{"compound": "YB6(111)/BaMg2As2(0001) contact", "method": "r²SCAN+rVV10 with HSE06 band edges", "remark": "this method failed a lab check: a barrier's change between two metals on one substrate", "electron injection barrier [eV]": 0.484, "hole injection barrier [eV]": 1.09}
{"compound": "Ti3InN(100)/GaSb(110) contact", "method": "r²SCAN+rVV10 with HSE06 band edges", "remark": "this method failed a lab check: a barrier's change between two metals on one substrate", "electron injection barrier [eV]": 0.522, "hole injection barrier [eV]": 0.0919}
{"compound": "Gd3Si5 contact to CdS(0001)", "method": "r²SCAN with HSE06 band edges", "remark": "this method failed a lab check: a barrier's change between two contacts on one III–V crystal; this method failed a lab check: a barrier's change between two nitrides or other such compounds on Si or Ge; 4f levels left out", "electron injection barrier [eV]": 0.691, "hole injection barrier [eV]": 1.47}
{"compound": "Ta(110) on ZrO2(210) (polar orthorhombic hafnia structure)", "method": "r²SCAN+rVV10 with HSE06 band edges", "electron injection barrier [eV]": 1.25}
{"compound": "Im-3m Na(111) on P63/mmc Na3P(10-10), fit 3", "method": "r²SCAN+rVV10 with HSE06 band edges", "remark": "this method failed a lab check: a barrier's change between two metals on one substrate", "electron injection barrier [eV]": -0.230, "hole injection barrier [eV]": 1.39}
{"compound": "MnPt(001)/InP(100) contact, coincidence cell 2", "method": "r²SCAN+rVV10 with HSE06 band edges", "remark": "this method failed a lab check: a barrier's change between two metals on one substrate", "electron injection barrier [eV]": 0.590, "hole injection barrier [eV]": 0.792}
{"compound": "Mg(0001)/CaTiO3(001) contact", "method": "r²SCAN+rVV10 with HSE06 band edges", "remark": "this method failed a lab check: a barrier's change between two metals on one substrate", "electron injection barrier [eV]": 0.180, "hole injection barrier [eV]": 3.75}
{"compound": "Ag(110)/Li3N(10-10) contact", "method": "r²SCAN+rVV10 with HSE06 band edges", "remark": "this method failed a lab check: a barrier's change between two metals on one substrate", "electron injection barrier [eV]": 1.37, "hole injection barrier [eV]": 0.639}